With r2SCAN molecular dynamics, we obtain for the recoil ejection of SiH from the surface of hydrogen-terminated silicon (111) surface with one H on each topmost atom (one trajectory following a 10.3 eV kick to the entire SiH group, 50° from the outward normal at a random open azimuth, 3 Si-Si bonds to the surface, Si 1.50 Å beneath the uppermost atom, cell area 1.15 nm², 0 K) a gain in potential energy (at 117.46 fs) of 7.29 eV, a gain in potential energy (at 156.97 fs) of 7.49 eV and a gain in potential energy (at 212.06 fs) of 7.59 eV.

Calculations on the recoil ejection of Hf from the surface of reconstruction of clean monoclinic HfO₂(001) in which 2 F were then put in place of O at 0.9 per nm² (θ = 0° kick along the outward normal to Hf, 18.36 eV, anchored by 5 Hf-O and 1 Hf-F bonds, 1.20 Å below the highest atom, 1.06 nm² cell, 0 K, single trajectory) with r2SCAN molecular dynamics yield a gain in potential energy (at 115.26 fs) of 11.70 eV, a gain in potential energy (at 145.26 fs) of 12.49 eV, a gain in potential energy (at 180.13 fs) of 12.77 eV and a gain in potential energy (at 219.9 fs) of 13.60 eV.